Calculations on the band of the symmetric N-H stretch of hydrogen-bonded NH2 bonded to Si (one mode per cell) at the reacting site before the step N-MoF5* + N2H4 → N-MoF4(NHNH2)* + HF (earlier: MoF6 binds at N-H and loses F as HF; one surface proton had also moved) on β-Si₃N₄(0001) with surface densities of 6.0 nm⁻² for NH₂ and 6.0 nm⁻² for NH (cell area 1.5 nm²) with r²SCAN+rVV10 yield a hydrogen-bonding distance H···F/N of 2.38 angstrom.